crystal & symmetry & functional & enthalpy of formation [eV per atom] \\
\hline
Mn$_2$Pd$_7$Au$_2$ & No. 44 & DFT (r2SCAN) & -0.22 \\